DFT results

- Ag2MnN2 (space group P-3m1): AM05 electronic density of states near the Fermi level (within about 0.2 eV) 0.414 states/eV per atom, spin polarization near the Fermi level 35.93 %, maximum site-projected spin moment 2.452 μB
- IrNiGe2 (space group Pmc2_1): LDA electronic density of states near the Fermi level (within about 0.2 eV) 0.309 states/eV per atom